* Li3YMn2Zr2N6 (P3m1), (11-20) surface: r2SCAN surface energy γ 1.6 J m-2
* PBrCl4 (P4/nmm), (301) surface: r²SCAN+rVV10 surface energy γ 0.2 J m-2
* Bi₃RhZrIr₃O₁₄(110) surface (C2): r2SCAN surface energy γ 1.1 J m-2
* La-Fe-Al compound LaFe₄Al₈ (P1), (11̄1) surface: r2SCAN surface energy γ 1.4 J m-2
* Mg-Mn-Ni-Ga compound Mg₂MnNi₂Ga (C2), (201) surface: r2SCAN surface energy γ 1.5 J m-2
* TaRu3 (Pm-3m), (211) surface: r2SCAN surface energy γ 2.9 J m-2
* chromium rhenium oxide (Cr₃ReO₈) (P3̄m1), (011̄1) surface: r2SCAN surface energy γ 1.0 J m-2
* magnesium titanium chromium germanide (MgTi₅Cr₆Ge₆) (Amm2), (131) surface: r2SCAN surface energy γ 1.8 J m-2
* manganese monogermanide (MnGe) (P6₃/mmc), (101̄0) surface: r2SCAN surface energy γ 1.2 J m-2
* niobium nitride (Nb₂N₃) (Pnma), (100) surface: r2SCAN surface energy γ 1.5 J m-2
* Be₂SiC₂(101̄3) surface (P6₃mc): r2SCAN (remark: may be polar) surface energy γ 2.5 J m-2
* Nb-V-Cr-Al compound NbV₃Cr₄Al₄ (P3̄m1), (101̄3) surface: r2SCAN surface energy γ 2.3 J m-2
* orthorhombic lanthanum yttriate(001) surface: r2SCAN surface energy γ 1.2 J m-2
* InGaGe₂Te(001) surface (I4̄m2): r²SCAN+rVV10 surface energy γ 0.8 J m-2
* Fe-Ni compound Fe₂Ni (I4/mmm), (001) surface: PBEsol surface energy γ 2.8 J m-2
* Li₃Be₂(PO₄)F₄(101) surface (I4̄): r2SCAN (remark: may be polar) surface energy γ 0.7 J m-2